Computed values

Calculations on one impact of a neutral 25 eV H atom on fluorinated monoclinic HfO₂(-111) at a coverage of 18.3 F nm⁻² (incident along the normal, aimed at a point 0.1 Å from the highest Hf atom, on a line that passes 0.54 Å from F 1.8 Å above the top and 0.10 Å from Hf at the top, slab at 0 K) with r2SCAN molecular dynamics (remark: not checked against measurements; one trajectory, not a mean) yield a kinetic energy Ek of H after scattering from the surface of 22.55 eV, a reflected H energy as a percentage of its incident energy of 90.2 %, an outgoing angle of the reflected hydrogen atom with respect to the surface normal of 50 degrees and an angle between the incoming and outgoing velocity vectors of the reflected hydrogen of 130 degrees.
Calculations on one impact of a neutral 25 eV H atom on clean (110)-oriented tungsten surface (incident along the normal, aimed at a point 0.1 Å from the highest W atom, on a line that passes 0.10 Å from W at the top and 1.48 Å from W 2.1 Å below the top, slab at 0 K) with r2SCAN molecular dynamics (remark: not checked against measurements; one trajectory, not a mean; leaves out the loss to the electrons, which may be larger) yield a kinetic energy Ek of H after scattering from the surface of 24.55 eV, a reflected H energy as a percentage of its incident energy of 98.2 %, an outgoing angle of the reflected hydrogen atom with respect to the surface normal of 18 degrees and an angle between the incoming and outgoing velocity vectors of the reflected hydrogen of 162 degrees.
With r2SCAN molecular dynamics, we obtain for one impact of a neutral 5 eV H atom on clean (111)-oriented copper surface (incident along the normal, aimed at a point 0.1 Å from the highest Cu atom, on a line that passes 0.10 Å from Cu at the top and 1.36 Å from Cu 2.1 Å below the top, slab at 0 K) (remark: not checked against measurements; the total energy wasn't well conserved; one trajectory, not a mean; leaves out the loss to the electrons, which may be larger) a kinetic energy Ek of H after scattering from the surface of 4.69 eV and a reflected H energy as a percentage of its incident energy of 93.8 %.